Simulation summary

Task: estimate the PBEsol result for alpha-Al.
Answer: bulk modulus 83 GPa
In the lab, it shows a bulk modulus of 75 GPa (pure, soft).

Q: What does LDA give for B$_{4}$N$_{3}$P [P$\bar{6}$m2]?
A: The bulk modulus is 110 GPa.

Q: What does rev-vdW-DF2 give for ordered PbS$_{0.25}$Se$_{0.75}$ [Pmm2]?
A: The bulk modulus is 49 GPa.

Task: estimate the PBE result for cubic perovskite CaRuO$_{3}$.
Answer: bulk modulus 165 GPa

Task: estimate the SevenNet-0 (machine-learned potential) result for Pt2Ni6GeSi7 [Pm].
Answer: bulk modulus 152 GPa

Q: What does SevenNet-0 (machine-learned potential) give for MgZnO2 [P3m1]?
A: The bulk modulus is 124 GPa.

Task: estimate the LDA result for antiperovskite Sc$_{3}$BPb.
Answer: bulk modulus 89 GPa

Q: What does PBE give for PbGe [F$\bar{4}$3m] (on the lattice of PbSn)?
A: The bulk modulus is 13 GPa.

Q: What does PBE give for Ta [Im-3m]?
A: The bulk modulus is 195 GPa.
When Ta (Im-3m) is measured, the bulk modulus is 196 GPa (bcc, single crystal, 300 K, adiabatic).

Q: What does PBE give for Cu2GaAlO4 [P-3m1]?
A: The bulk modulus is 158 GPa.

Task: estimate the PET-OMAD-S (machine-learned potential) result for zinc-blende HfC [F-43m].
Answer: bulk modulus 158 GPa
Experimentally, HfC (rock salt, Fm-3m) has a bulk modulus of 243 GPa (single crystal, from measured single-crystal elastic constants).

Task: estimate the PBE result for Ti [Fm-3m].
Answer: bulk modulus 108 GPa
Experiment gives Ti (hcp, P63/mmc) a bulk modulus of 106 GPa.

Task: estimate the MACE-MPA-0 (machine-learned potential) result for SnO$_{2}$ [P3$_{2}$21].
Answer: bulk modulus 5 GPa
When SnO2 (rutile, P42/mnm) is measured, the bulk modulus is 212.3 GPa.

Q: What does SevenNet-l3i5 (machine-learned potential) give for FePtCo$_{6}$ [P4/mmm]?
A: The bulk modulus is 209 GPa.

Task: estimate the PET-OMat-S (machine-learned potential) result for Ru$_{5}$Cu$_{2}$Al$_{3}$ [P2/m].
Answer: bulk modulus 199 GPa

Task: estimate the PBE result for delafossite AgAlO$_{2}$ [R$\bar{3}$m].
Answer: bulk modulus 151 GPa